Calculated properties

| Compound | Space group | System | Functional | Remark | Result | measured |
|---|---|---|---|---|---|---|
| Ge2 Hf5 Si2 | Cmce, No. 64 | (100) facet | r²SCAN | - | adsorption energy of whole H2O in r2SCAN -1.15 eV | - |
| Cl6 Cu2 Tc1 | R-3, No. 148 | - | r2SCAN+rVV10 | - | magnetisation with spins free to turn 0.00 T; lead of the lowest order, collinear or not, over parallel spins 19 meV per magnetic atom | - |
| hexagonal Mn5Si3 | P63/mcm | - | r2SCAN+rVV10 | - | density 5.94 g/cm³; energy above competing phases -54 meV/atom; cohesive energy 4.37 eV/atom; states at Fermi level 0.38 per eV per atom | density = 6.01 g/cm³ (hexagonal) |
| Ba2 S4 Ti1 | Pnma, No. 62 | - | r²SCAN | - | formation energy -2.1 eV/atom | - |
| Cu7Cr8VO32 | P-1 | - | r2SCAN+U | - | volume 12 Å³/atom | - |
| Cs1 O6 Sc1 Se2 | P6_3, No. 173 | - | r2SCAN+rVV10 | - | magnetic moment 0.0 μB/atom | - |
| Ga1 Ge2 La2 | Immm, No. 71 | - | r2SCAN+rVV10 | the magnetic order is undecided | magnetic moment 0.1 μB/atom | - |
| UTcIr2 | P4/mmm | - | r²SCAN | - | magnetic moment 0.0 μB/atom | - |
| BaPdTl3 | I4mm | (112) surface | r²SCAN | on the Pd side of (112), next to Ba and Pd | energy of H2's fragments side by side in r2SCAN -0.17 eV | - |
| 10H-ZnS | - | start: r²SCAN | GW (G₀W₀@r2SCAN) | - | calculated band gap 3.7 eV | ZnS (sphalerite, F-43m): band gap = 3.7 eV (0 K) |
| Ca3 Ni4 O32 S8 Zn1 | C2/m, No. 12 | (001) facet | r2SCAN+U | - | surface energy 0.6 J/m2 | - |
| LiVSiO4 | Cmcm | - | r2SCAN+U | - | density 3.66 g/cm³; energy above competing phases 9 meV/atom | - |